Simulation summary

HLE17 predicts that NaAgTlPO₄ in I4̄, #82 has a mean electron mass of 0.75 m_e.
B1WC predicts that Ba2MoWO8 in I-4 has a calculated band gap of 5.74 eV.